DFT results

- surface reaction COH_ads → OH_ads + C_ads at the Al-terminated (10-11) surface of Ni2Al3: RPBE//rev-vdW-DF2 (remark: not checked against measurements) reaction energy with each species adsorbed separately -2.19 eV
- reaction Al(iPr-amd)(C2H5)* → Al(C2H5)* + iPr-amd* on Al/Cu-terminated η2-CuAl(001) (axes b < c < a), iPr-amd: N,N'-diisopropylacetamidinate: optB88-vdW//rev-vdW-DF2 (remark: this method puts whole depositions too far uphill) reaction energy with each species adsorbed separately 0.41 eV
- reaction Ni(cyclo[C(CHCH3)CHCHCHCH])(EtCp)* → Ni(EtCp)* + cyclo[C(CHCH3)CHCHCHCH]* on Ni/Si-terminated NiSi(010) (axes b < a < c): RPBE//rev-vdW-DF2 (remark: this method puts whole depositions too far uphill; an adsorbate's ring lies on the surface, and has nearly left its metal; may include a sideways shift of the top layer, which this method favours) reaction energy with each species adsorbed separately -1.75 eV
- Pt–ring bond cleavage in adsorbed Pt(cyclo[CCHCHCHCH]) on Pt(111), giving Pt* and cyclo[CCHCHCHCH]*: rev-vdW-DF2 (remark: this method puts whole depositions too far uphill; an adsorbate's ring lies on the surface, and has nearly left its metal) reaction energy with each species adsorbed separately 0.63 eV
- reaction Hf(CH3)2(NH3)Cp2* → Hf(CH3)2Cp2* + NH3* on Hf/N-terminated HfN(100): r²SCAN+rVV10//rev-vdW-DF2 (remark: this method puts whole depositions too far uphill; an adsorbate's ring lies on the surface, and has nearly left its metal; an adsorbed state has a lower form, perhaps behind a barrier) reaction energy with each species adsorbed separately 1.00 eV
- NH3* → NH2* + H* on Ru(0001) precovered with 2.9 CH2CHCH2/nm², 1.02 nm² cell: r²SCAN+rVV10//rev-vdW-DF2 (remark: not checked against measurements) reaction energy with each species adsorbed separately -0.62 eV
- the reaction cyclo[C(CH2CH3)(SiH2)CHCHCHCH]* → (EtCp)* + SiH2* on Co/Si-terminated CoSi2(110): rev-vdW-DF2 (remark: not checked against measurements) reaction energy with each species adsorbed separately -0.01 eV
- the reaction Rh(CH2CHCH2)3* + H* → Rh(CH2CHCH2)2* + CH3CHCH2* on Rh(111): optB88-vdW//rev-vdW-DF2 (remark: this method puts whole depositions too far uphill) reaction energy with each species adsorbed separately -1.71 eV